1. diffusion of silver in bulk ruthenium: r²SCAN (remark: this method missed its lab check) E$_{m}$ of the substitutional Ag–Ru vacancy pair 2.36 eV